First-principles data

Compound	Space group	Case	experiment	Method	Remark	Result
rhombohedral KNbO$_{3}$	R3m	Zn$_{\mathrm{Nb}}$, 1 in 7	-	MACE-MPA-0+D3(BJ) (machine-learned potential)	-	energy of substitution 9.13 eV
trigonal Hf$_{3}$Zr$_{2}$S$_{9}$Se	P3m1	V$_{\mathrm{Zr}}^{0}$ (site 2 of 2), 45-atom cell, from the pure elements	-	SevenNet-l3i5 (machine-learned potential)	doubtful: it includes the strain energy of another functional's geometry	formation energy 6.58 eV
tetragonal WMo$_{14}$Al	P4/mmm	V$_{\mathrm{Mo}}^{0}$ (site 2 of 5), 32-atom cell	-	r²SCAN	-	mean outward displacement of first-shell atoms from the defect site -0.023 Å; maximum atomic displacement in the host lattice 0.031 Å
YScFe2CGe2	Cm	(010) surface, 3.9 Å film	-	r²SCAN	-	vacuum work function 4.23 eV
monoclinic YFeF$_{6}$	C2/m	nanosheet, 1 layer	-	r²SCAN	-	electron affinity (EA) 5.98 eV
orthorhombic SiS	Cmc2$_{1}$	nanosheet, 4 layers	-	r2SCAN+D3(BJ)	doubtful: the cells may differ in a second way, such as a distortion that only some of them made, so their differences needn't come from the stated change	electron affinity (EA) 4.69 eV
trigonal MgPbSnS$_{3}$	P3m1	-	-	r²SCAN	-	hole effective mass (harmonic mean over directions) 0.231 m₀
Co5NiAg2	Cm	neutral Ag vacancy (next to 2 Ag and 11 Co), 24-atom cell	-	PBEsol	-	DOS near E$_{F}$ (about ±0.4 eV) 1.096 states/eV per atom; spin polarisation in the vicinity of the Fermi level -68.54 %; net spin magnetic moment per cell 26.86 Bohr magnetons; largest local spin magnetic moment μ$_{spin}$ 1.756 Bohr magnetons
monoclinic InGaAlP$_{3}$	Cc	(010) surface plane, 5.9 Å film	-	v2-sregTM	-	ionisation energy 5.45 eV
monoclinic Mg$_{3}$VO$_{4}$	P2/c	v$_{\mathrm{O}}^{0}$ (next to 4 Mg and 2 V), 32-atom cell	-	r²SCAN	-	mean outward displacement of first-shell atoms from the defect site -0.021 Å; maximum atomic displacement in the host lattice 0.108 Å
orthorhombic Mo$_{5}$Cr$_{3}$N$_{8}$	Pmm2	-	-	r²SCAN	-	a 2.806 Å; unit-cell parameter b 10.96 Å; unit cell dimension c 4.850 Å
tetragonal Ag$_{3}$SiTe$_{4}$	I-42m	(100) surface plane, 15.4 Å film	-	PBEsol	-	surface energy 0.41 J/m2
C54 RuAl$_{2}$	-	Tl$_{\mathrm{Al}}$, 25% Tl	-	PBEsol+DMFT	-	highest long-lived on-site d-electron moment in the paramagnetic (PM) phase 0.029 Bohr magnetons; largest instantaneous d-shell magnetic moment 1.436 Bohr magnetons
orthorhombic SrNi$_{2}$Ga$_{2}$	Fddd	(010) surface plane, 7.8 Å film	-	PBEsol	-	surface energy 1.16 J/m2
tetragonal CoTe	P4/nmm	-	-	PBEsol+DMFT	-	highest long-lived on-site d-electron moment in the paramagnetic (PM) phase 0.238 Bohr magnetons; largest instantaneous d-shell magnetic moment 1.445 Bohr magnetons
monoclinic Mn$_{2}$Fe$_{3}$Co$_{2}$	C2/m	(110) surface plane, 3.8 Å film	-	HSE06	-	net spin moment 3.19 μ_B/atom
orthorhombic Cd$_{4}$ZnS$_{4}$Se	Imm2	(100) surface plane, 8.1 Å film	-	HSE06	-	ionisation energy 6.35 eV
orthorhombic BaPtPdAl$_{2}$	Cmme	(110) surface plane, 6.7 Å film	-	PBEsol	-	surface energy 0.96 J/m2
VSnPt2Se8	C2/m	sheet, 1 layer	-	rVV10	doubtful: differences from other cells or methods may come from unequal k-meshes, smearings or other settings	spin polarisation in the vicinity of the Fermi level 79.15 %
Ir5Rh4	I4/mmm	(001) surface, 3.8 Å film	-	vdW-DF	-	DOS near E$_{F}$ (about ±0.2 eV) 1.847 states/eV per atom
tetragonal CaRh$_{2}$Ge$_{2}$	P4/nmm	(100) surface plane, 6.3 Å film	-	HSE06	-	vacuum work function 3.85 eV
orthorhombic Hg$_{4}$SSe$_{3}$	Pmm2	Se$_{\mathrm{S}}^{0}$, 32-atom cell, from the pure elements	-	PBEsol	-	formation energy -0.03 eV
rhombohedral Pd$_{5}$In	R32	V$_{\mathrm{In}}^{0}$, 24-atom cell	-	r²SCAN	-	mean outward displacement of first-shell atoms from the defect site -0.044 Å; maximum atomic displacement in the host lattice 0.047 Å
zincblende InN	-	Ni$_{\mathrm{In}}$, 1 in 16	undoped InN (zincblende, F-43m): band gap = 0.61 eV (direct)	HSE06	-	calculated maximum bandgap in the neighbourhood of the Fermi energy 0.621 eV; calculated HOMO-LUMO gap 0.621 eV; net spin magnetic moment per cell 3 Bohr magnetons; largest local spin magnetic moment μ$_{spin}$ 1.879 Bohr magnetons